Calculated properties

## bare molybdenum(110), reaction Ta(NtBu)(NMe2)3 → C10H26N4Ta* + H* (by C-H scission; Ta(NtBu)(NMe2)3 = (tert-butylimido)tris(dimethylamido)tantalum) at a full inhibitor layer of aniline (bound by aniline → C6H6N* + ½ H2; 2.6 per nm²), cell footprint 1.54 nm²
r2SCAN+rVV10 results
remark: an unconfirmed saddle
atoms-in-molecules (AIM) charge of the reacting Mo atom at the transition state: 0.18 e
atoms-in-molecules (AIM) charge of the reacting C atom at the transition state: 0.51 e
atoms-in-molecules (AIM) charge of the reacting H atom at the transition state: -0.34 e